DFT results

With PET-OMat-S (machine-learned potential), we obtain for AgCuMgCa<sub>3</sub> in I4/mmm, No. 139 a mean atomic volume of 26.5 Å3/atom. With EAM (force field), we obtain for Co2FeAl in Fm-3m (-1% biaxial strain in the (001) plane) a mean atomic volume of 12.1 Å3/atom. Calculations on AuPt<sub>5</sub>Y<sub>4</sub>Ca<sub>2</sub> in I4/mmm, No. 139 with r2SCAN yield a mean atomic volume of 21.5 Å3/atom. Calculations on CrP<sub>2</sub> (chromium diphosphide) in P6<sub>3</sub>/mmc, No. 194 with r2SCAN yield a mean atomic volume of 14.4 Å3/atom.